Simulation summary

Formula  Symmetry  Case  Method  Remark  Result
ordered AlW₀.₅Mo₀.₅  C2/m  ε_biax = +2% in the (001) plane  r²SCAN  -  distance from tungsten to the furthest atom in its first coordination sphere 3.237 Å; relative change in the (001) interplanar spacing -1.209 %
tungstic oxide  Cmcm  -  r²SCAN  -  distance from tungsten to the furthest atom in its first coordination sphere 2.105 Å
WNbN₂Cl₂  Cm  ε_biax = +2.4% in the (100) plane  PBE+D3(BJ)  -  distance from tungsten to the furthest atom in its first coordination sphere 1.988 Å; relative change in the (100) interplanar spacing 0.220 %
Mo₂W  Fmmm  -  PBE  -  distance from tungsten to the furthest atom in its first coordination sphere 2.748 Å
WVSe2Te2  -  sheet, +3% uniaxial strain along a shortest lattice vector  PBEsol  doubtful  distance from tungsten to the furthest atom in its first coordination sphere 2.801 Å
Mo₃W₃B₂P₂  Amm2  ε_biax = -1% in the (001) plane  PBEsol  -  distance from tungsten to the furthest atom in its first coordination sphere 3.040 Å; relative change in the (001) interplanar spacing 0.826 %
ordered W₀.₇₅Mo₀.₂₅O₃  Pmm2  ε_biax = -1.6% in the (001) plane  PBEsol  -  distance from tungsten to the furthest atom in its first coordination sphere 1.877 Å; relative change in the (001) interplanar spacing 1.830 %
WNbAsP₃  Cm  P = 8 GPa  PBEsol  -  distance from tungsten to the furthest atom in its first coordination sphere 2.653 Å; relative volume change -4.121 %
IrWO5  Amm2  -0.8% biaxial strain in the (001) plane  PBE  -  distance from tungsten to the furthest atom in its first coordination sphere 2.062 Å; relative change in the (001) interplanar spacing 0.323 %
WTaTiSi₆  P2  [001] axis strained uniaxially by -3%  r²SCAN  -  distance from tungsten to the furthest atom in its first coordination sphere 2.712 Å; average strain perpendicular to the loading direction 0.467 %
W₂Ta₂HfC₅  Imm2  -  r²SCAN  -  distance from tungsten to the furthest atom in its first coordination sphere 2.231 Å
Ti2W3  Fmmm  -0.75% biaxial strain in the (010) plane  r²SCAN  -  distance from tungsten to the furthest atom in its first coordination sphere 2.763 Å; relative change in the (010) interplanar spacing 0.667 %